Calculated properties

| Crystal | Symmetry | Case | Theory | Remark | Result |
|---|---|---|---|---|---|
| ordered Hg0.2Zn0.8S | No. 82 | Va_Hg⁰, 40-atom cell, chemical potentials of the pure elements | r²SCAN+D4 | - | E_f 3.20 eV |
| BeAg2GeSe4 | No. 82 | Cl_Se, 1/16 substitution | PBEsol+D3(BJ) | doubtful | computed largest gap near E_F 0.384 eV |
| K3CuC4N4 | No. 161 | K_i⁰, 48-atom cell, chemical potentials of the pure elements | hybrid DFT (HSE06) | doubtful: it includes the strain energy of another functional's geometry | E_f 2.23 eV |
| MgPb3S4 | No. 166 | (11-20) facet, 6.1 Å slab | DFT-PBEsol | - | γ_surf 0.61 J m⁻² |
| Mg8Ga | No. 139 | Sn_Ga, 1/8 substitution | HSE12 | - | D(E) averaged from about 0.4 eV below to about 0.4 eV above E_F 0.309 states/eV per atom |
| ordered In2S1.5Se1.5 | No. 6 | two-dimensional (2D) nanosheet, thickness 1 layer | PBEsol+D3 | doubtful: it includes the strain energy of another functional's geometry | heat of formation -0.53 eV/atom |
| Ti5RuFe4 | No. 123 | Hf_Ti (site 1 of 3), 1/20 substitution | r²SCAN+rVV10 | - | ΔE_sub 0.43 eV |
| V2Au3 | P4/nmm | (110) surface, 7.0 Å film | DFT (r2SCAN) | not the ground state; doubtful | vacuum work function 4.59 eV |
| Cd4Zn3HgSe4Te4 | Cm | - | DFT-PBEsol | - | density ρ 6.017 g cm⁻³; avg. NN distance r_NN 2.608 Å; cell length a 28.67 Å; unit cell dimension b 4.318 Å; c-axis lattice parameter 7.488 Å; β (conventional cell) 95.07 ° |
| K3TiNb2O9 | No. 164 | Va_Nb⁰, 30-atom cell, chemical potentials of the pure elements | r²SCAN+D3(BJ) | - | E_f 18.27 eV |
| CsVS2O8 | P-3 | neutral Cs interstitial, 36-atom cell, from the pure elements | DFT (r2SCAN) | doubtful: it includes the strain energy of another functional's geometry | E_f -0.39 eV |
| Rh2Sb | No. 62 | (100) facet, 8.5 Å slab | DFT-PBEsol | - | γ_surf 1.44 J m⁻² |